DFT results

At the DFT (PBEsol) level, PtFeCo5Ni [Immm, orthorhombic] shows an average bond length from Co to its 12 closest atoms of 2.510 angstrom.

According to DFT (PBEsol), a neutral vacancy on the Sb sublattice in a sheet of InSbTe3 (20-atom cell) has a vertical distance between the top and bottom atoms of 7.612 angstrom, an average displacement of first-nearest-neighbor atoms away from the defect site of -0.302 angstrom and a largest displacement magnitude among host-lattice atoms of 1.136 angstrom.